Crystal & Space group & Case & Functional & Remark & Result \\
\hline
monoclinic PtSTe & Cm & - & r2SCAN+D3(BJ) & - & density of states within about 0.4 eV of the Fermi level 0.237 states/eV per atom; shear modulus (Hill average) 31.06 GPa; Young's modulus (Hill average) 76.16 GPa; Poisson's ratio (Hill average) 0.226; longitudinal speed of sound in a polycrystal 3.199 km/s; transverse speed of sound in a polycrystal 1.904 km/s \\
rhombohedral InGaO$_{2}$ & R$\bar{3}$m & - & DFT-r2SCAN & - & energy of formation -1.6 eV/atom \\
monoclinic TaNb$_{2}$Mo$_{7}$W & Cm & - & r2SCAN+rVV10 & doubtful: it includes the strain energy of another functional's geometry & energy of formation -0.1 eV/atom \\
orthorhombic Li$_{4}$AgCu & Amm2 & - & DFT-PBEsol & - & energy of formation 0.0 eV/atom \\
tetragonal AuAg$_{2}$In & I$\bar{4}$m2 & (1 0 0)-oriented surface, 4.2 Å thick film & DFT-HSE06 & - & calculated band gap 0.0 eV \\
trigonal CuGa$_{3}$Ge & P3$_{1}$21 & - & PET-OMat-S (machine-learned potential) & - & elastic constant C44 18.65 GPa; highest zone-centre vibration of the computed cell 196.1 cm⁻¹; energy of mixing from CuGe4 and CuGa4 in the P3121 structure -17.26 meV/atom; Poisson's ratio (Hill average) 0.359; longitudinal speed of sound in a polycrystal 3.632 km/s; transverse speed of sound in a polycrystal 1.705 km/s \\
orthorhombic V$_{3}$Cu & Cmmm & - & PET-MAD-S 1.6 (machine-learned potential) & without LO-TO splitting & top optical phonon 278 cm-1 \\
Al4Hf2ZrC6 & R-3m & Zn substituting for Al (site 1 of 2), 1 in 16 & DFT-PBEsol & - & substitution energy 2.1 eV \\
Rb2CaZn2Se4 & C2/m & - & DFT-PBEsol & - & energy of formation -1.2 eV/atom \\
orthorhombic TaW$_{3}$Mo$_{4}$ & Immm & - & PET-MAD-S 1.6 (machine-learned potential) & - & energy of formation 0.0 eV/atom \\
orthorhombic AuIn & Cmcm & - & DFT-HSE06 & - & density of states within about 0.2 eV of the Fermi level 0.270 states/eV per atom; mean Fermi velocity 12.87 10⁵ m/s \\
hexagonal ZrRhGa & P$\bar{6}$2m & - & DFT-PBEsol & - & volume 17 Å³/atom \\
NbMo2Pt2Si6 & Cm & - & DFT-PBEsol & - & calculated band gap 0.0 eV \\
orthorhombic InGa$_{6}$P$_{2}$As$_{5}$ & Imm2 & neutral Ga vacancy (VGa) (site 5 of 6), supercell size: 28 atoms, reference: pure elements & PET-OMat-S+D3(BJ) (machine-learned potential) & - & defect formation energy 3.6 eV \\
orthorhombic Rb$_{2}$As$_{3}$ & Fmmm & neutral As vacancy (VAs) (site 2 of 2), 30-site supercell & DD-r2SCANH & doubtful & calculated widest gap near the Fermi level 0.834 eV \\
Ca₂LaRuO₆ & R-3, No. 148 & substitutional Ir on the Ru site, 1 in 4 & MGGAC & doubtful & net spin moment of the cell 7 μB; largest spin moment on one atom 2.247 μB \\
tetragonal BaCa$_{2}$Au$_{2}$ & I4/mmm & (1 0 0)-oriented surface, 9.6 Å thick film & MS-PBEl & - & work function 2.6 eV \\
tetragonal YCu$_{2}$BiO$_{2}$Se$_{2}$ & P4mm & Zr-on-Y substitution (ZrY), site fraction 1/4 & MS0 & doubtful: it includes the strain energy of another functional's geometry & substitution energy 2.2 eV \\
hexagonal MgGd$_{3}$AlS$_{7}$ & P6$_{3}$ & neutral Mg-on-Gd antisite defect (MgGd), 24-site supercell & HISS & - & calculated widest gap near the Fermi level 2.828 eV; calculated gap between filled and empty levels 0.266 eV; net spin moment of the cell 34 μB; largest spin moment on one atom 7.019 μB \\
orthorhombic TiTaMo$_{2}$ & Cmcm & (0 0 1)-oriented surface, 9.0 Å thick film & SOGGA & - & calculated band gap 0.0 eV \\
monoclinic KMgCuS$_{2}$ & P2/c & neutral Cu-on-Mg antisite defect (CuMg), 40-site supercell & DFT-HSE06 & - & calculated widest gap near the Fermi level 2.114 eV; calculated gap between filled and empty levels 1.420 eV; net spin moment of the cell 1 μB; largest spin moment on one atom 0.430 μB \\
monoclinic YNi$_{4}$Zn$_{8}$ & C2/m & neutral N interstitial ($\mathrm{N_{i}}$), 26-site supercell & DFT-PBEsol & - & density of states within about 0.4 eV of the Fermi level 0.439 states/eV per atom \\
rhombohedral KTlO$_{2}$ & R$\bar{3}$m & (11$\bar{2}$0)-oriented surface, 3.4 Å thick film & DFT-r2SCAN & - & electron affinity 2.7 eV \\
rhombohedral Sc$_{4}$RuCu$_{2}$Ga & R$\bar{3}$m & - & PET-OMAD-S (machine-learned potential) & - & shear modulus (Hill average) 40.04 GPa; Young's modulus (Hill average) 105.8 GPa; elastic constant C11 159.4 GPa; elastic constant C12 77.51 GPa; elastic constant C13 58.32 GPa; elastic constant C33 183.2 GPa \\